According to r²SCAN0, wurtzite indium nitride has a theoretical smallest direct gap of 1.619 eV. In experiments on it, the band gap is 0.7 eV (wurtzite, 298 K, approximate).
According to HSE06@PBE, zinc oxide (No. 216) (+1.5% biaxial strain in the (001) plane) has a theoretical smallest direct gap of 2.375 eV. When unstrained ZnO (zinc blende, F-43m) is measured, the band gap is 3.27 eV.
According to HSE06@PBE, cubic strontium fluoride (-0.8% biaxial strain in the (001) plane) has a theoretical smallest direct gap of 9.213 eV.
According to GW (G0W0 from PBE), rock salt potassium hydride has a theoretical smallest direct gap of 6.094 eV.
At the GW (G0W0 from PBE) level, 3C-SiC (F-43m) (+4.5% uniaxial strain along [111]) shows a theoretical smallest direct gap of 5.226 eV. Measurements on unstrained SiC (3C, F-43m) find a smallest direct gap of 6.0 eV (298 K).
According to GW (G0W0 from PBE), InAl2PAs2 (P3m1) (-2.25% uniaxial strain along [1-100]) has a theoretical smallest direct gap of 1.587 eV.
According to PBE0@PBE, wurtzite aluminum nitride (No. 186) (at 1.5 GPa) has a theoretical smallest direct gap of 6.245 eV. Experimentally, AlN (2H, P63mc) at ambient pressure has a band gap of 6.2 eV (300 K).
At the TASK level, zinc blende ZnSe (-1% biaxial strain in the (001) plane) shows a theoretical smallest direct gap of 2.941 eV. As measured, unstrained ZnSe (F-43m) has a band gap of 2.67 eV (300 K, direct).